Calculated properties

crystal  symmetry  system  method  heat of formation [eV/atom]
Cl6 Mo1 Na1 V1  P312  -  PBE  -1.2
ThZr2O6  C2/c  -  r2SCAN  -3.8
KNaPdAs2  Cmcm  -  r2SCAN  -0.6
Cr1 N2 Nb1  P-6m2  without spin polarization  PBE  -0.7